Computed values

We ran WC on NbRh in P4/mmm and found that its density of states within about 0.2 eV of the Fermi level is 0.816 states/eV per atom and its mean Fermi velocity is 6.107 10⁵ m/s. When TiNi3SiGe in P-6m2 is calculated with PBEsol+SOC, the density of states within about 0.2 eV of the Fermi level is 0.718 states/eV per atom. We ran optB88-vdW on HfTiTa$_{2}$Si$_{4}$ in No. 47 and found that its density of states within about 0.2 eV of the Fermi level is 0.490 states/eV per atom. When HfTaGe in No. 139 is calculated with rSCAN, the density of states within about 0.2 eV of the Fermi level is 0.396 states/eV per atom. When SrPdAl in No. 189 (same cell size and shape as SrPdIn) is calculated with AM05, the density of states within about 0.2 eV of the Fermi level is 0.587 states/eV per atom. When V$_{5}$Te$_{4}$ in No. 87 is calculated with OFR2, the density of states within about 0.2 eV of the Fermi level is 0.545 states/eV per atom, the spin polarisation near the Fermi level is -27.17 % and the largest spin moment on one atom is 0.230 μB. We ran HSE06 on La$_{2}$Li$_{3}$AlSn$_{4}$ in No. 115 and found that its density of states within about 0.2 eV of the Fermi level is 0.099 states/eV per atom. We ran r²SCAN on HfCuIr$_{2}$Co$_{2}$Al$_{2}$ in No. 115 and found that its density of states within about 0.2 eV of the Fermi level is 0.335 states/eV per atom. We ran r2SCAN+SOC on TiMo$_{3}$W$_{2}$PtIr in No. 6 and found that its density of states within about 0.2 eV of the Fermi level is 0.923 states/eV per atom. We ran r²SCAN on V$_{7}$Zn in No. 139 and found that its density of states within about 0.2 eV of the Fermi level is 1.319 states/eV per atom, its shear modulus (Hill average) is 38.36 GPa, its Young's modulus (Hill average) is 107.5 GPa, its elastic constant C11 is 246.5 GPa, its elastic constant C12 is 146.9 GPa and its elastic constant C13 is 151.6 GPa. We ran GGA-PBEsol on ZnTi$_{4}$In$_{5}$ in No. 123 and found that its density of states within about 0.2 eV of the Fermi level is 0.818 states/eV per atom. When MnP-type palladium monosilicide in No. 62 (+2.25% uniaxial strain parallel to [010]) is calculated with LDA, the density of states within about 0.2 eV of the Fermi level is 0.234 states/eV per atom.